AlN (aluminium nitride), uniaxially strained by -1.2% along [0001] by TPSS => computed bandgap energy 4.3 eV [measured: unstrained AlN (wurtzite, P63mc): band gap = 6.2 eV (300 K, direct)]
Ni2PI (R-3m) by LDA => electronic DOS in a window of about ±0.2 eV centered on the Fermi energy 0.670 states/eV per atom, Fermi-surface average of v_F 3.875 10⁵ m/s